Computed values

formula; system; theory; remark; result
interstitial Cl in amorphous In-Ga-Zn oxide (In:Ga:Zn = 5:1:6); charge -1, as a chloride ion, with Cl bonded to Zn at 2.34 Å, Zn at 2.43 Å, Zn at 2.51 Å; r2SCAN; a learned potential made the glass; "highest harmonic wavenumber of the defect's atoms, with the host held 265 cm-1; Bader charge of that Cl -0.68 e"
one F atom replacing one O atom in amorphous In-Ga-Zn oxide (In:Ga:Zn atomic ratio 1:3:6); charge +1, as a fluoride ion, with F bonded to Zn at 1.98 Å, Zn at 2.00 Å, In at 2.56 Å; r2SCAN; "a learned potential made the glass; a lower form of another sort isn't counted"; "highest harmonic wavenumber of the defect's atoms, with the host held 422 cm-1; Bader charge of that F -0.80 e"
amorphous indium zinc oxide (In:Zn = 1:1 in atomic ratio) with interstitial oxygen; charge 0, as a peroxide ion, with O bonded to Zn at 1.99 Å, In at 2.13 Å, Zn at 2.46 Å, and O bonded to Zn at 1.94 Å, In at 2.42 Å; r2SCAN; a learned potential made the glass; "highest harmonic wavenumber of the defect's atoms, with the host held 843 cm-1; mean Bader charge of that O -0.71 e"
substitutional chlorine impurity (Cl_O) in an amorphous oxide of Ga and Zn in the atomic ratio 1:1; charge +1, as a chloride ion, with Cl bonded to Zn at 2.27 Å, Zn at 2.80 Å; r2SCAN; a learned potential made the glass; "highest harmonic wavenumber of the defect's atoms, with the host held 267 cm-1; Bader charge of that Cl -0.68 e"